Cs₄Sr₃F₁₀ (I4/mmm) by r2SCAN -> m_h (∥ ab) 42 m0
LaCuZnAs₂ (P3m1) by r2SCAN -> m_h (∥ ab) 0.26 m0, hole mass parallel to the c-axis 0.66 m0